DFT results

formula, case, theory, remark, result
zircon-type HfSiO₄, "Ti at the Hf position adjacent to P at the Si position (TiHf–PSi), charge -1, spin 1, about Cs symmetry, nucleus: Ti with 7 O at 2.13 to 2.46 Å, part of the defect and with the most spin", HSE06, "transition-metal guests' couplings missed their lab check; much of the isotropic part may be the PAW potential's error; the orbital term is left out, and may be large", isotropic HFCC of titanium-47 44.9 MHz
bare monoclinic HfO2(-111), "band of the Mo-O stretch of O bonded to Hf and Mo (one mode per cell) at the reacting site after the step MoCl5 → MoCl4* + Cl*, 1.3 nm² cell", rev-vdW-DF2, such values missed their lab check in r2SCAN+rVV10; the product may have lower forms, ν̃_harm 796 1/cm
Sc substituting for one Ni atom at a depth of 3.3 Å in Ni/Si-terminated NiSi(010), axes b < a < c, RPBE on rescaled rev-vdW-DF2 geometries, "the same calculation in rev-vdW-DF2 missed its lab check on pure metals; metastable, as a structure with a displaced host atom lies over 1 eV lower", Sc-on-Ni substitutional formation energy E_form with chemical potentials from the elemental solids (Ni ferromagnetic) 1.73 eV; E_segr from a like site at 5.0 Å depth to this site (negative if exothermic) -0.20 eV
N diffusion along the coincidence interface of Ir(111) with N-terminated WC-type TaN(0001), "matched at 16:13 surface cells, rotated by 13.9°, TaN strained by 2.7% and 2.7%", PBEsol, the same calculation in r2SCAN missed its lab check; an idealized interface; some host atoms leave their sites in the lowest form, segregation energy from the energetically most favorable site in bulk iridium (negative if exothermic) -1.67 eV